First-principles data

| crystal | system | theory | remark | result |
|---|---|---|---|---|
| ALD surface step MoCl4* + B* → MoCl3* + BCl* on Mo(110) with 23.2 nm⁻² of preadsorbed B | slab cell with a surface area of 1.12 nm² | rev-vdW-DF2 | the barrier may be too high, as the path starts above the reactants' lowest state | d(Mo–Cl) at the transition state for the bond being cleaved 2.69 Å; Cl-B bond length in the transition state (forming bond) 2.25 Å; ν_imag of the transition state (magnitude, slab frozen) 126 cm⁻¹; q_ads(TS), net Bader charge -0.32 e; E_ZPE(TS) − E_ZPE(IS) -0.05 eV |
| MoNCl2* dissociation to MoNCl* and Cl* on the Mo/N termination of β-Mo2N(001) | - | rev-vdW-DF2 | - | d(Mo–Cl) at the transition state for the bond being cleaved 3.17 Å; ν_imag of the transition state (magnitude, slab frozen) 68 cm⁻¹; q_ads(TS), net Bader charge -1.25 e; E_ZPE(TS) − E_ZPE(IS) -0.02 eV |
| the reaction MoCl2* → MoCl* + Cl* on Mo/Si-terminated tetragonal MoSi2(110) | - | rev-vdW-DF2 | - | d(Mo–Cl) at the transition state for the bond being cleaved 3.29 Å; ν_imag of the transition state (magnitude, slab frozen) 47 cm⁻¹; q_ads(TS), net Bader charge -0.58 e; E_ZPE(TS) − E_ZPE(IS) -0.01 eV |